Crystal, Space group, Case, Functional, Remark, Result
AsNbPTa, No. 7, -, BLYP, -, V/N 17.8 Å3/atom
CaO6SW, No. 143, -, DD-r²SCANH, -, computed Eg 5.75 eV
Co2Cu2In2TiZr, No. 115, -1.6% biaxial strain in the (110) plane, PET-MAD-S 1.6 (machine-learned potential), -, softest optical mode frequency at q = 0 (negative if unstable) 38.05 cm^-1
Ni-Pt-Cu compound NiPt3Cu8, No. 164, -, r2SCAN, -, formation energy from the elements -0.09 eV atom⁻¹
sodium ytterbium chloride Na2YbCl4, No. 139, -, AM05, 4f levels left out, computed Eg 4.07 eV
Ta-Nb compound Ta2Nb, No. 139, -, LDA, without LO-TO splitting, highest-frequency Γ mode without LO–TO splitting 186 cm^-1
Ag-Cu-Zn compound AgCu2Zn4, No. 139, -, PET-OMAD-S (machine-learned potential), without LO-TO splitting, highest-frequency Γ mode without LO–TO splitting 275 cm^-1
zirconium cobalt phosphide ZrCo2P2, No. 139, -, PBEsol+SOC, -, magnetic moment per atom 0.20 μ_B/atom
NbRu5Al4, P4/mmm, -, BLYP, -, V/N 14.8 Å3/atom
gallium aluminum nitride Ga4AlN5, No. 82, -, PBEsol, -, static dielectric constant κ 10.0
lithium scandium carbide LiScC, No. 216, -, LDA, -, hole conductivity effective mass (directional harmonic mean) 0.942 m_0
AgGeInS4, No. 82, -, PBEsol, -, direction-averaged optical dielectric constant 6.727; directionally averaged long-wavelength refractive index 2.594
Y-Au-In-Ga compound YAuInGa4, No. 123, -, SevenNet-0 (machine-learned potential), without LO-TO splitting, highest-frequency Γ mode without LO–TO splitting 172 cm^-1
A15 AuNb3, -, -, LDA, -, N(E) within ~0.2 eV of EF 1.379 states/eV per atom
Ti-Nb-Mn compound TiNbMn4, No. 216, -, SCAN, doubtful: it includes the strain energy of another functional's geometry, formation energy from the elements -0.06 eV atom⁻¹
Mg-Zr-Ir-In compound MgZrIrIn, No. 216, -, PBEsol, -, electron band mass 1.05 m_0
CGe3, No. 160, -, PBEsol, -, transverse acoustic velocity vT in polycrystalline form 2.983 km/s; Debye characteristic temperature from elastic data 383.7 K
EuSi2, P6/mmm, -, r2SCAN, "not the ground state; doubtful: differences from other cells or methods may come from unequal k-meshes, smearings or other settings", softest optical mode frequency at q = 0 (negative if unstable) 35.76 cm^-1
Ta-Cu-Ni compound TaCuNi, No. 194, -, LDA, -, formation energy from the elements -0.08 eV atom⁻¹
yttrium aluminum indium oxide Y2AlInO6, No. 8, -1% biaxial strain in the (100) plane, PBEsol, without LO-TO splitting, highest-frequency Γ mode without LO–TO splitting 730 cm^-1
lead cadmium tin antimonide PbCdSn2Sb4, No. 82, -, PET-OMat-S (machine-learned potential), without LO-TO splitting, highest-frequency Γ mode without LO–TO splitting 155 cm^-1
copper magnesium aluminum telluride CuMg2AlTe4, No. 121, -, HSE06, -, computed Eg 2.50 eV
KMg4SbBi2, P4/mmm, -, WC, -, softest optical mode frequency at q = 0 (negative if unstable) 43.80 cm^-1
K5ClI4, Immm, -, PBEsol, -, transverse acoustic velocity vT in polycrystalline form 1.485 km/s; Debye characteristic temperature from elastic data 143.5 K